Simulation summary

Compound; Symmetry; Case; Functional; Remark; Result; measured
rutile SnO2; P42/mnm; Ru on Sn's site; HSE06; further charges may be stable; emission width at 300 K (electron capture at charge +1) 0.56 eV; -
Sr3Si2As4; C2/c, no. 15; (001) facet, top layer Si, then As, from the bulk band edges; r²SCAN+rVV10; -; electron affinity 3.07 eV; -
CsBiF6; R-3; interstitial F; r²SCAN with HSE06 band edges; -; emission width at 300 K (hole capture at charge -1) 0.58 eV; -
Cu2GaAlSe2S2; C2, no. 5; (110) facet, top layer Se, then Al, from the bulk band edges; r2SCAN; -; electron affinity 3.91 eV; -
C54-TiSi2; -; (111) facet, top layer Si, then Si and Ti; r2SCAN; -; work function 4.52 eV; TiSi2 (Fddd): work function 3.95 eV
AlGaN (Al content 36.7%); P6_3mc, no. 186; statistically disordered mixed crystal; r2SCAN; -; formation energy -1.01 eV per atom; -
CuInGeSe4; I-4, no. 82; interstitial H; HSE06; -; "transition level above valence band (+1/-1) 1.35 eV; transition level below conduction band (+1/-1) 0.39 eV"; -
C9H10AgNO3; P2_1, no. 4; (001) facet, top layer H, then H and C, from the bulk band edges; HSE06; -; ionization energy 5.89 eV; -
Sn3(P2O7)2; P21/c; (11-1) surface, ending in O over SnO, P and SnO; r2SCAN; -; "filled surface states above valence top 0.22 eV; empty surface states below conduction bottom 0.74 eV; tensile surface stress averaged over directions 0.6 N/m"; -
Pb2ZrTiO6; R3m, no. 160; S incorporated on the O sublattice, 9b position, fractional coordinates 0.17, 0.83, 0.29; r²SCAN with HSE06 band edges; further charges may be stable; "zero phonon line (electron capture at charge +4) 2.56 eV; relaxation energy (electron capture at charge +4) 0.75 eV; mean phonon energy (electron capture at charge +4) 48 meV; lower bound on the Huang Rhys factor (electron capture at charge +4) 15.7; classical barrier to nonradiative capture (electron capture at charge +4) 1.08 eV; emission peak if radiative (electron capture at charge +4) 1.80 eV"; -
zinc blende ZnS; -; Fe incorporated on the Zn sublattice; r²SCAN with HSE06 band edges; -; "unpaired electrons (charge +1) 5; unpaired electrons (charge 0) 4; unpaired electrons (charge -1) 3"; -
Ti6O; P-31c; dilute Mg solute on Ti's site; r2SCAN; -; "heat of solution at saturation 0.93 eV; change of volume 2.3 Å³ per solute atom"; -